When FeZn$_{5}$ in Cmmm is calculated with PET-OMat-S (machine-learned potential), the lowest optical-branch frequency at the BZ center (negative for an imaginary mode) is 103.4 cm⁻¹.
When Au2Ag2Ga in C2/c is calculated with SevenNet-l3i5 (machine-learned potential), the lowest optical-branch frequency at the BZ center (negative for an imaginary mode) is 19.96 cm⁻¹.
When CoC$_{4}$N$_{2}$H$_{4}$F$_{2}$ in Cmmm is calculated with rVV10 (remark: not the ground state; doubtful: the run may have ended in a false, metastable or unconverged electronic or spin state), the lowest optical-branch frequency at the BZ center (negative for an imaginary mode) is -392.8 cm⁻¹.
We ran SevenNet-l3i5 (machine-learned potential) on Fe$_{3}$Pd$_{8}$ in C2/m and found that its lowest optical-branch frequency at the BZ center (negative for an imaginary mode) is 56.36 cm⁻¹.
We ran PET-OMAD-S (machine-learned potential) on W$_{2}$GaC in R3m and found that its lowest optical-branch frequency at the BZ center (negative for an imaginary mode) is 91.60 cm⁻¹.
When a free-standing 2D crystal of Sn$_{2}$SSe is calculated with PET-OMat-S (machine-learned potential), the lowest optical-branch frequency at the BZ center (negative for an imaginary mode) is 51.64 cm⁻¹.
When TiCoPtAl in I-4m2 is calculated with PBEsol, the lowest optical-branch frequency at the BZ center (negative for an imaginary mode) is 117.8 cm⁻¹.
When RuCo$_{3}$Ni$_{2}$ in Amm2 is calculated with PET-OMat-S (machine-learned potential), the lowest optical-branch frequency at the BZ center (negative for an imaginary mode) is 113.6 cm⁻¹.